DFT results

Mn$_2$Cr$_3$FeO$_8$ (R$\bar{3}$m, No. 166), neutral manganese vacancy, 28-site supercell; HISS; computed energy separation between the highest filled and lowest empty states 0.580 eV; net spin magnetic moment per cell 11 μB; maximum site-projected spin moment 4.239 μB